{"formula": "Hf on Cu's site in amorphous Cu50Ta50", "case": "mean over sites", "xc": "RPBE on r²SCAN geometries", "remark": "the same calculation in r2SCAN missed its lab check; a learned potential made the glass; only 1 site gave a value; sites were chosen for an easy hop of the host's atom", "activation energy of the vacancy hop relative to Cu's own (barrier difference less binding) [eV]": -0.60}